## triclinic UHgI$_{6}$ (space group P$\bar{1}$, #2)
r2SCAN+rVV10 results
Hg–I nearest-neighbor distance: 2.70 angstrom
U–I nearest-neighbor distance: 2.94 angstrom

## tetragonal SnNiCu$_{2}$ (space group P4/mmm, #123)
r2SCAN results
nearest-neighbour spacing d(Cu–Cu): 2.62 angstrom
Ni–Sn nearest-neighbor distance: 2.62 angstrom

## tetragonal AuAgZr$_{2}$ (space group P4mm, #99)
r2SCAN results
Zr–Au nearest-neighbor distance: 2.89 angstrom
Zr–Ag nearest-neighbor distance: 2.92 angstrom

## rhombohedral Eu$_{3}$P$_{2}$S$_{8}$ (space group R$\bar{3}$c, #167)
r2SCAN+rVV10 results
P–S nearest-neighbor distance: 2.05 angstrom
Eu–S nearest-neighbor distance: 2.89 angstrom

## Na2MnV2S6 (space group C2/m)
r2SCAN results
V–S nearest-neighbor distance: 2.36 angstrom
Mn–S nearest-neighbor distance: 2.37 angstrom
Na–S nearest-neighbor distance: 2.81 angstrom

## Al2VBr8 (space group C2/m)
r2SCAN+U+rVV10 results
Al–Br nearest-neighbor distance: 2.26 angstrom
V–Br nearest-neighbor distance: 2.65 angstrom

## monoclinic AlAu$_{2}$NiO$_{6}$ (space group C2/c, #15)
r2SCAN+U results
Ni–O nearest-neighbor distance: 1.85 angstrom
Al–O nearest-neighbor distance: 1.90 angstrom
Au–O nearest-neighbor distance: 1.97 angstrom

## ErCu4Al8 (space group I4/mmm)
r2SCAN results
Cu–Al nearest-neighbor distance: 2.54 angstrom
nearest-neighbour spacing d(Al–Al): 2.65 angstrom
Er–Al nearest-neighbor distance: 3.04 angstrom

## monoclinic Ca$_{3}$Ge$_{2}$Si$_{2}$ (space group C2/m, #12)
r2SCAN results
Ge–Si nearest-neighbor distance: 2.39 angstrom
Ca–Si nearest-neighbor distance: 2.96 angstrom

## monoclinic Ir$_{2}$SrP$_{2}$ (space group C2/c, #15)
r2SCAN results
Ir–P nearest-neighbor distance: 2.27 angstrom
Sr–P nearest-neighbor distance: 3.11 angstrom

## CaCo3Rh3As4 (space group P-6m2)
r2SCAN results
Co–As nearest-neighbor distance: 2.37 angstrom
Rh–As nearest-neighbor distance: 2.41 angstrom
Ca–As nearest-neighbor distance: 2.90 angstrom

## triclinic C$_{9}$H$_{14}$N$_{2}$O$_{4}$Pt (space group P$\bar{1}$, #2)
r2SCAN+rVV10 results
N–H nearest-neighbor distance: 1.03 angstrom
H–C nearest-neighbor distance: 1.09 angstrom
C–O nearest-neighbor distance: 1.22 angstrom
N–Pt nearest-neighbor distance: 2.03 angstrom